At the SCAN+rVV10 level, SnWMoS6 (Cm) (+2% uniaxial strain along [010], other dimensions held) shows a strain energy per atom of 4.677 meV atom⁻¹ and a σ_uniaxial (tensile > 0) of 3.804 GPa. According to rMS-RPBEl, ZnSiN2 (R-3m) (+1% uniaxial strain along [11-20]) has a strain energy per atom of 1.097 meV atom⁻¹ and a σ_uniaxial (tensile > 0) of 3.985 GPa. According to r2SCAN+D3(BJ)-ATM, ordered Rb0.25K0.5Na0.25Br (P2/m, No. 10) (+1.5% biaxial strain in the (001) plane) has a strain energy per atom of 1.079 meV atom⁻¹ and a mean in-plane normal stress in the tension-positive convention of 0.330 GPa. At the PBEsol level, MgZn5S4Se2 (P3m1) (+2% biaxial strain in the (0001) plane, other dimensions held) shows a strain energy per atom of 8.031 meV atom⁻¹ and a mean in-plane normal stress in the tension-positive convention of 2.968 GPa. According to r2SCAN+D3(BJ)+SOC, ordered Hg0.25Cd0.75O (Pmmm, No. 47) (+3% uniaxial strain along [010]) has a strain energy per atom of 3.885 meV atom⁻¹ and a σ_uniaxial (tensile > 0) of 3.147 GPa. According to r2SCAN+D3(BJ)-ATM+SOC, Hf2GeN4 (I-42d) (+2.4% uniaxial strain along [001]) has a strain energy per atom of 5.361 meV atom⁻¹ and a σ_uniaxial (tensile > 0) of 5.485 GPa. At the PBEsol level, SC16 GaAs (+2.25% biaxial strain in the (111) plane) shows a strain energy per atom of 8.823 meV atom⁻¹ and a mean in-plane normal stress in the tension-positive convention of 2.951 GPa. At the r2SCAN+D3(BJ) level, HfZrSnS6 (Cm) (-1% biaxial strain in the (001) plane) shows a strain energy per atom of 2.354 meV atom⁻¹ and a mean in-plane normal stress in the tension-positive convention of -1.676 GPa. At the LDA level, AlAs (-1.5% biaxial strain in the (001) plane) shows a strain energy per atom of 3.678 meV atom⁻¹ and a mean in-plane normal stress in the tension-positive convention of -1.766 GPa. According to PBEsol, ordered Sc0.5Al0.5N (P4/mmm, No. 123) (-0.8% biaxial strain in the (001) plane) has a strain energy per atom of 2.006 meV atom⁻¹ and a mean in-plane normal stress in the tension-positive convention of -3.919 GPa. At the SevenNet-l3i5 (machine-learned potential) level, SiSn (Fmmm) (-0.8% biaxial strain in the (010) plane) shows a strain energy per atom of 1.327 meV atom⁻¹ and a mean in-plane normal stress in the tension-positive convention of -0.933 GPa. At the LDA level, AlAgS2 (P3m1, No. 156) (+1.5% biaxial strain in the (11-20) plane, other dimensions held) shows a strain energy per atom of 5.845 meV atom⁻¹ and a mean in-plane normal stress in the tension-positive convention of 3.430 GPa.